Computed values

When Si–Ge bond cleavage in SiHF$_{2}$-GeH$_{3}$ (a cluster model of SiGe) by HF in aqueous solution (3 additional explicit water molecules, 1 M etchant, associative mechanism) is calculated with r2SCAN-D4/SMD//B3LYP-D4 (remark: this method missed its lab check; the change with temperature is unreliable; ωB97M-V's barriers for Ge and SiGe are far above those from measured etch rates), the log10 of the Eyring rate per bond in s⁻¹ (80 °C, 1 mol/L of etchant) is 3.2.
We ran r2SCAN-D4/SMD//B3LYP-D4 on the aqueous cleavage of the Si-H bond of Si(OH)-H on an edge of a ten-atom cage cut from silicon and capped with H, as on a (100) face (a cluster model of silicon) by water (3 further explicit waters, in pure water, associative path) (remark: this method missed its lab check; the change with temperature is unreliable) and found that its log10 of the Eyring rate per bond in s⁻¹ (80 °C, in pure water) is -1.2 and its log10 of the Eyring rate per bond in s⁻¹ (160 °C, in pure water) is -0.3.
When the aqueous cleavage of the Si-O bond of Si(OH)F2-OSiH3 (a cluster model of SiO2) by water (helped by ethylenediamine) (3 further explicit waters, etchant at 1 mol/L, associative path) is calculated with PBE0-D3(BJ)/SMD//B3LYP-D4 (remark: this method missed its lab check; the change with temperature is unreliable), the log10 of the Eyring rate per bond in s⁻¹ (80 °C, 1 mol/L of etchant) is 6.7.
When aqueous-phase Ge–O bond scission by HF + H$_{3}$O⁺ in the GeO$_{2}$ model cluster Ge(OH)$_{2}$F-OGe(OH)$_{3}$ (1 M pre-complexed etchant, +3 explicit H2O, associative route) is calculated with PBE0-D3(BJ)/SMD//B3LYP-D4 (remark: this method missed its lab check; the change with temperature is unreliable), the log10 of the Eyring rate per bond in s⁻¹ (80 °C, 1 mol/L of preassociated etchant) is 7.2.
We ran r2SCAN-D4/SMD//B3LYP-D4 on H$_{2}$PO$_{4}$⁻-promoted Si–O bond hydrolysis of the SiO$_{2}$ cluster model Si(OSiH$_{3}$)F$_{2}$-OSiH$_{3}$ in water (3 additional explicit water molecules, 1 M etchant, associative mechanism) (remark: this method missed its lab check; the change with temperature is unreliable) and found that its log10 of the Eyring rate per bond in s⁻¹ (80 °C, 1 mol/L of etchant) is 5.1 and its log10 of the Eyring rate per bond in s⁻¹ (160 °C, 1 mol/L of etchant) is 4.7.
We ran PBE0-D3(BJ)/SMD//B3LYP-D4 on the aqueous cleavage of the Ge-Ge bond of Ge(GeH3)(OH)2-GeH3 (a cluster model of germanium) by F⁻ with NH4⁺ (1 M pre-complexed etchant, +3 explicit H2O, associative route) (remark: this method missed its lab check; the change with temperature is unreliable; ωB97M-V's barriers for Ge and SiGe are far above those from measured etch rates) and found that its log10 of the Eyring rate per bond in s⁻¹ (80 °C, 1 mol/L of preassociated etchant) is -5.2.
We ran ωB97M-V/C-PCM//B3LYP-D4 on the Ge(OSiH$_{3}$)$_{3}$-SiH$_{3}$ + CH3C(O)OOH reaction in water (Ge–Si bond oxidation, cluster model of SiGe under native oxide) (3 additional explicit water molecules, 1 M etchant, stepwise oxidation) (remark: this method missed its lab check; the change with temperature is unreliable; ωB97M-V's barriers for Ge and SiGe are far above those from measured etch rates) and found that its log10 of the Eyring rate per bond in s⁻¹ (80 °C, 1 mol/L of etchant) is 2.5.
We ran LC-ωPBE-D3(BJ)/SMD//B3LYP-D4 on OH⁻-induced rupture of the Si–C bond of Si(OH)F$_{2}$-CH$_{2}$SiH$_{3}$ (a molecular model of SiC or SiCO) in aqueous media (3 additional explicit water molecules, 1 M etchant, associative mechanism) (remark: this method missed its lab check; the change with temperature is unreliable) and found that its log10 of the Eyring rate per bond in s⁻¹ (80 °C, 1 mol/L of etchant) is -7.4.
When the In–O bond-breaking step in the wet etching of In$_{2}$O$_{3}$ (modeled by the In(OH)$_{2}$(H$_{2}$O)-OIn(OH)$_{2}$(H$_{2}$O) cluster) by CH3COOH(aq) (microsolvated by 3 extra waters, 1 mol/L etchant, metal binds the entering ligand first) is calculated with r2SCAN-D4/SMD//B3LYP-D4 (remark: this method missed its lab check; the change with temperature is unreliable; the metal has fewer neighbors than in many solids, so may react far more easily than its film; the metal may hold too few waters; ωB97M-V's barriers on metals are below measured ones; forms with a further bridge, which can be much lower, were left out), the log10 of the Eyring rate per bond in s⁻¹ (80 °C, 1 mol/L of etchant) is 6.2.
We ran PBE0-D3(BJ)/SMD//B3LYP-D4 on the aqueous cleavage of the Si-O bond of Si(OH)-O at a corner of the prism Si6O9, on the edge between its two triangles, whose other corners bear H (a cluster model of SiO2) by HF2⁻ (3 additional explicit water molecules, 1 M etchant, associative mechanism) (remark: this method missed its lab check; the change with temperature is unreliable) and found that its log10 of the Eyring rate per bond in s⁻¹ (80 °C, 1 mol/L of etchant) is 1.5.
We ran LC-ωPBE-D3(BJ)/SMD//B3LYP-D4 on the aqueous cleavage of the P-O bond of [PH(O)2-OPH(O)2]²⁻ by water (3 additional explicit water molecules, pure water, associative mechanism) (remark: this method missed its lab check; the change with temperature is unreliable; continuum solvation is poor at so high a charge) and found that its log10 of the Eyring rate per bond in s⁻¹ (80 °C, in pure water) is -6.9 and its log10 of the Eyring rate per bond in s⁻¹ (160 °C, in pure water) is -4.7.
When aqueous-phase acidic hydrolysis of the silicon–nitrogen bond by H$_{3}$O⁺ in silicon nitride modeled as the Si(NH$_{2}$)$_{2}$(OH)-NHSiH$_{3}$ cluster (3 additional explicit water molecules, 1 M etchant, associative mechanism) is calculated with PBE0-D3(BJ)/SMD//B3LYP-D4 (remark: this method missed its lab check; the change with temperature is unreliable; probably overstates the barrier, as another protonated group would leave first; ωB97M-V's Si-N barriers are far below those from measured etch rates), the log10 of the Eyring rate per bond in s⁻¹ (80 °C, 1 mol/L of etchant) is 4.8 and the log10 of the Eyring rate per bond in s⁻¹ (160 °C, 1 mol/L of etchant) is 6.0.